Crystal; Symmetry; Case; Functional; Result; experiment
chalcopyrite CuGaSe2; -; -; PET-MAD-S 1.6+D3(BJ) (machine-learned potential); formation energy -0.6 eV/atom; formation enthalpy = -316.6 kJ/mol
ordered Si1.5Ge0.5C; No. 119; phosphorus on the carbon site, 1/10 substitution; DFT (PBEsol); substitution energy 0.5 eV; -
cubic ZrN; -; neutral carbon in an interstitial position, periodic cell with 32 atoms; r2SCAN meta-GGA; density of states within about 0.4 eV of the Fermi level 0.288 states/eV per atom; -
BN; P-6m2; sheet, 1 layer; HSE06 hybrid DFT; ionization potential 6.6 eV; -